Simulation summary

1. H2O on O-terminated TiN(111), with a full O layer occupying the next N layer's sites, molecularly adsorbed at 1.08 per nm²: RPBE (remark: an idealized termination) shortest bond from adsorbate O to surface Ti 2.42 Å